Computed values

* tetragonal MgSnSTe in P4/mmm: PBEsol cell volume per atom 25.0 Å^3/atom
* trigonal TiMo3Fe8 in P3m1, -1.5% uniaxial strain along [0001]: r2SCAN mean density of states in a window of roughly ±0.4 eV centred on EF 1.305 states/eV per atom
* hexagonal AgCu2Sn in P-6m2, +1.6% biaxial strain in the (0001) plane, other dimensions held: PET-OMAD-S (machine-learned potential) ΔE vs. the undeformed cell 5.157 meV per atom, ⟨σ∥⟩ (tension positive) 2.876 GPa
* rhombohedral Ag6SiCrO8 in R3: PBE CBM effective mass 0.81 m_e
* orthorhombic CrTiZrN3 in Imm2, -1% biaxial strain in the (001) plane: PBE longest Cr–neighbour distance in the first coordination sphere 2.187 Å, lattice strain Δd/d0 of the (001) planes 0.749 %
* monoclinic MgH4O2Cl2 in C2/m, +2.25% shear strain between [001] and [010]: HSE06 calculated smallest valence-to-conduction band gap at the same k-point 6.907 eV
* CsCl-type ruthenium aluminide: PBEsol (remark: without LO-TO splitting) highest phonon wavenumber at q = 0 (without LO–TO splitting) 322 cm^-1
* wurtzite GaAs in P63mc: AM05 θD from elastic constants 330.4 K; vs measured: GaAs (zincblende, F-43m): Debye temperature 344 K (300 K)
* CaZrO3 in Cm, -2.4% biaxial strain in the (010) plane: MACE-MPA-0 (machine-learned potential) ΔE vs. the undeformed cell 9.325 meV per atom, ⟨σ∥⟩ (tension positive) -5.058 GPa
* WMoS4 in P-6m2, +4.5% biaxial strain in the (0001) plane: GFN1-xTB (tight binding) (remark: doubtful: it relaxed to a cell whose proportions differ from the given one's by over 8%) cell volume per atom 18.6 Å^3/atom
* rhombohedral LaBi2FeO6 in R3, at 15 GPa: PET-OMat-S (machine-learned potential) cell volume per atom 13.4 Å^3/atom
* tetragonal ScPb2SbO6 in P4/mmm, at 8 GPa: r²SCANh calculated VBM–CBM gap 3.38 eV
* GaAl2N3 in P3m1: PBE cell volume per atom 11.0 Å^3/atom
* orthorhombic tantala in Pmmn, -0.75% biaxial strain in the (100) plane: PBE harmonic average of the effective mass of holes over crystal directions 2.232 m_e, ΔE vs. the undeformed cell 1.955 meV per atom, ⟨σ∥⟩ (tension positive) -2.614 GPa
* GeSi3 in C2: Tersoff (force field) cell volume per atom 22.0 Å^3/atom
* cubic PdPt3 in Pm-3m: PET-OMat-S (machine-learned potential) formation energy from the elements -0.04 eV atom⁻¹
* tetragonal Sr2TiSnO6 in P4/mcc: rSCAN (remark: doubtful: it includes the strain energy of another functional's geometry) energy relative to the I4/m ordering 6.382 meV per atom
* orthorhombic In4Al2N3As3 in Pmm2: PBEsol cell volume per atom 19.1 Å^3/atom
* orthorhombic MnFe2Pt4Ni5 in Pmmm, -1% uniaxial strain along [100]: SevenNet-l3i5 (machine-learned potential) cell volume per atom 12.9 Å^3/atom
* Lu2Ru3Fe3Si4 in P2/m: vdW-DF-cx (remark: doubtful: it includes the strain energy of another functional's geometry) formation energy from the elements -0.57 eV atom⁻¹
* La2PbSnO6 in R-3: HSE06@PBE calculated smallest valence-to-conduction band gap at the same k-point 4.236 eV
* monoclinic Pt2Pd3RuSi3 in Pm, -2.25% uniaxial strain along [100]: revTPSS mean density of states in a window of roughly ±0.2 eV centred on EF 0.400 states/eV per atom
* tetragonal W7Mo in P-4m2, -1% uniaxial strain along [110]: PBEsol (remark: doubtful) mean density of states in a window of roughly ±0.2 eV centred on EF 0.401 states/eV per atom
* AlF3 in Pm-3m, +2% biaxial strain in the (001) plane: PBEsol CBM effective mass 0.55 m_e